DFT results

| Crystal | Space group | Case | Functional | Remark | Result |
|---|---|---|---|---|---|
| NbTa4C5 | - | (001) slab, about 9 Å thick | GGA-PBEsol | doubtful | DOS within ~0.2 eV of EF 0.313 states/eV per atom |
| TlCs2Sb | Imm2, #44 | Te dopant on a Sb site, 1 in 9 | r²SCAN | - | length of lattice vector a 4.664 Å; lattice parameter b 6.370 Å; lattice parameter c 12.26 Å; average bond length at the dopant site (2 nearest neighbors) 3.146 Å; change in average atomic volume -0.789 % |
| Al4Zr2C5 | R-3m | F substituting for C (next to 3 Al and 3 Zr), 1 in 20 | r²SCAN+D3(BJ) | - | DOS within ~0.4 eV of EF 0.124 states/eV per atom |
| MnK2H6 | Fm-3m, #225 | - | GGA-PBEsol | - | VRH shear modulus G 9.04 GPa; aggregate Young's modulus Y (VRH) 22.89 GPa; C11 28.25 GPa; C12 10.35 GPa; C44 9.10 GPa; largest atomic spin magnetic moment 3.054 Bohr magnetons |
| NbCoP | Pnma | (100) surface, 6.1 Å film | HSEsol | doubtful | E_vac − EF 4.71 eV |
| (110) CuNb2Ti surface | P4mm, #99 | 9.2 Å film | PET-MAD-S 1.6 (machine-learned potential) | - | specific surface energy 2.09 J m⁻² |
| NiYSi | I4_1md, #109 | Cu dopant on a Ni site, 1 in 10 | PET-OMat-S (machine-learned potential) | - | substitutional energy 0.45 eV |
| (101) ZnRh5 surface | P4/mmm, #123 | 5.2 Å film | HSE12s | - | computed Eg 0.00 eV |
| CaCu2O3 | Pmmn | - | DFT-LDA | - | DOS within ~0.4 eV of EF 0.281 states/eV per atom |
| SnSr2O4 | Cmce, #64 | Re dopant on a Sn site, 1 in 4 | HSE | - | substitutional energy 0.82 eV |
| Al4B4N7P | Pm, #6 | - | HSE | doubtful: it includes the strain energy of another functional's geometry | ΔHf -0.80 eV per atom |
| Sc6SiTe5 | C2/m, #12 | - | optPBE-vdW | - | DOS within ~0.4 eV of EF 0.558 states/eV per atom |
| (010) BiCoZr3 surface | P2_1/m, #11 | 7.9 Å film | AM05 | doubtful: it includes the strain energy of another functional's geometry | specific surface energy 1.77 J m⁻² |
| MnAgSe2 | P-3m1, #164 | - | r²SCAN | - | ΔHf -0.52 eV per atom |
| Sn3CuBa | I4mm, #107 | - | vdW-DF2 | - | DOS within ~0.2 eV of EF 0.277 states/eV per atom |
| (001) PtLaGe2 surface | Cmcm, #63 | 6.6 Å film | SG4 | doubtful: it includes the strain energy of another functional's geometry | specific surface energy 1.24 J m⁻² |